Simulation summary

Formula, Space group, Case, Theory, Remark, Spin polarization around the Fermi energy [%]
orthorhombic Co3Si, Cmcm, "(001) surface plane, film 10.9 angstroms in thickness", r2SCAN meta-GGA, doubtful, -34.69